First-principles data

Q: What does rev-vdW-DF2 give for the band of the scissor of CH2 bonded to C and Si (one mode per cell) at the reacting site after the step N-H* + Si(nPr)Cl3 → N-Si(nPr)Cl2* + HCl on β-phase Si3N4 (0001) surface with areal densities of 6.0 NH2/nm² and 6.0 NH/nm² (A_cell = 1.5 nm²) (remark: such values missed their lab check in r2SCAN+rVV10; the product may have lower forms)?
A: The vibrational frequency in the harmonic approximation is 1383 cm⁻¹.